| crystal | space group | case | functional | remark | calculated bandgap [eV] | experiment |
|---|---|---|---|---|---|---|
| CO2 | Pnma | - | TPSSh | - | 8.04 | - |
| HfZr3Co4Pt4In4 | P-43m | spins parallel | HISS | - | 0.00 | - |
| bcc Ti | - | - | DFT-HSE06 | - | 0.00 | band gap = 0 eV (β (bcc), metallic, no gap) |
| RuCo4Ni5 | P3m1 | - | AM05 | - | 0.00 | - |
| HfSn2PtSe8 | P2/m | - | HSE06+D3(BJ) | - | 0.86 | - |
| CsRbAu6Se4 | Cm | - | DFT-HSE06 | doubtful: the gap is so narrow that the bands may be crossed or inverted | 0.07 | - |
| Rb2NaCrI6 | P-3m1 | - | DFT-HSE06 | - | 2.02 | - |
| AgAu5In4Sb4 | P-1 | at 6 GPa | DFT-r2SCAN | - | 0.00 | - |